DFT results

Task: estimate the GGA-PBEsol result for the band of the antisymmetric Mo-Cl stretch of Cl bonded to Mo (one mode per cell) at the reacting site before the step O-MoCl4* + SiH4 → O-MoHCl3* + SiH3Cl (earlier: MoCl5 binds at O-H and loses Cl as HCl) on α-cristobalite SiO2(101) slab bearing 4.9 single silanols (≡Si-OH) per square nanometer of surface (A_cell = 1.6 nm²) (remark: such values missed their lab check in r2SCAN+rVV10).
Answer: ν̃_harm 435 1/cm

Q: What does rev-vdW-DF2 give for the band of the rock of CH3 bonded to C (4 modes per cell) at the reacting site after the step ZnEt* → Zn* + Et* (earlier: ZnEt2 dissociates at its bond to Et) on clean Ru(0001) surface (A_cell = 1.0 nm²) (remark: such values missed their lab check in r2SCAN+rVV10; the product may have lower forms)?
A: The intensity-weighted band centre (harmonic) is 974 1/cm.

Q: What does rev-vdW-DF2 give for the band of the antisymmetric Hf-O stretch of O bonded to two Hf and Ru (mixed with the antisymmetric Hf-O stretch of O bonded to three Hf and Ru; Ru-C stretch of CH bonded to two C and Ru; one mode per cell) at the reacting site after the step O-H* + RuCp2 → O-Ru(C5H5)* + CpH on OH-covered monoclinic HfO2(-111) (2.3 terminal OH nm⁻², 2.3 bridging OH nm⁻²) (A_cell = 1.3 nm²) (remark: such values missed their lab check in r2SCAN+rVV10; the product may have lower forms; less sure, as it couples to atoms that were held)?
A: The ν̃_harm is 422 1/cm.

Task: estimate the GGA-PBEsol result for the band of the wag of NH2 bonded to Hf and Si (the 2nd highest in wavenumber of 3 such; one mode per cell) at the reacting site after the step N-H* + HfCl4 → N-HfCl3* + HCl on (0001)-oriented β-Si3N4 with 6.0 NH2 and 6.0 NH surface species per nm² (A_cell = 1.5 nm²) (remark: such values missed their lab check in r2SCAN+rVV10; the product may have lower forms).
Answer: ν̃_harm 881 1/cm

Q: What does rev-vdW-DF2 give for the band of the skeletal bend at N bonded to two C and two Ir (mixed with the rock of CH3 bonded to N; the highest in wavenumber of 3 such; one mode per cell) at the reacting site before the step NMe2* + H* → HNMe2 (earlier: HNMe2 dissociates at a bond to H) on bare Ir(111) (1.0 nm² cell) (remark: such values missed their lab check in r2SCAN+rVV10)?
A: The ν̃_harm is 512 1/cm.

Task: estimate the r2SCAN+rVV10 result for the band of the umbrella of CH3 bonded to Si (2 modes per cell) at the reacting site after the step SiMe2(NMe2)2 → SiMe2(NMe2)* + NMe2* on pristine α-Al2O3(0001) (A_cell = 1.4 nm²) (remark: such values missed their lab check in r2SCAN+rVV10; other bonds also changed, which the equation doesn't show; the product may have lower forms).
Answer: intensity-weighted band centre (harmonic) 1282 1/cm and harmonic wavenumber after deuteration (H → D) 1013 1/cm

Q: What does rev-vdW-DF2 give for the band of the symmetric N-H stretch of weakly hydrogen-bonded NH2 bonded to Ga (one mode per cell) at the reacting site after the step N-H* + HfCl4 → N-HfCl3* + HCl on GaN(10-10) with all Ga on-top sites singly occupied by NH2 and all N on-top sites by H (A_cell = 1.0 nm²) (remark: the product may have lower forms)?
A: The ν̃_harm is 3345 1/cm.

Task: estimate the rev-vdW-DF2 result for the band of the Si-Ge stretch of GeH3 bonded to Si (mixed with the motion of the slab's own bonds; one mode per cell) at the reacting site after the step GeH4(g) → GeH3* + H* (at the two atoms of one dimer (bare Si and bare Si)) on pristine Si(001)(2×1) (A_cell = 2.4 nm²) (remark: the product may have lower forms).
Answer: ν̃_harm 403 1/cm

Task: estimate the r2SCAN+rVV10 result for the band of the Ga-O stretch of OH bonded to Ga (5 modes per cell) at the reacting site before the step O-H* + MoO2Cl2 → O-MoO2Cl* + HCl on GaAs(110) with all Ga on-top sites singly occupied by OH and all As on-top sites by H (A_cell = 1.4 nm²).
Answer: intensity-weighted band centre (harmonic) 630 1/cm and harmonic wavenumber after deuteration (H → D) 634 1/cm

Q: What does GGA-PBEsol give for the band of the N-C stretch of CH3 bonded to N (mixed with the C-C stretch of CH3 bonded to C; the 3rd highest in wavenumber of 3 such; 3 modes per cell) at the reacting site after the step Hf(NEtMe)4 → Hf(NEtMe)3* + NEtMe* on p(2×2) buckled-dimer reconstruction of clean Ge(100) (A_cell = 1.3 nm²) (remark: another conformer than in r2SCAN+rVV10; the product may have lower forms)?
A: The intensity-weighted band centre (harmonic) is 991 1/cm.

Q: What does r2SCAN+rVV10 give for the band of the rock of CH3 bonded to Pt (the higher in wavenumber of 2 such; one mode per cell) at the reacting site after the step Pt(MeCp)Me3 → Pt(MeCp)Me2* + Me* on bare Mo(110) (1.1 nm² cell) (remark: such values missed their lab check in r2SCAN+rVV10; other bonds also changed, which the equation doesn't show; the product may have lower forms)?
A: The ν̃_harm is 803 1/cm and the harmonic wavenumber after deuteration (H → D) is 601 1/cm.

Q: What does PBEsol at r2SCAN's lattice give for the complex formed by a N interstitial and a H interstitial defect in 2H-aluminum nitride (charge +1, C1 symmetry, local vibrational mode: the highest of 4, mainly a stretch of N-H)?
A: The ν_harm is 2989 1/cm.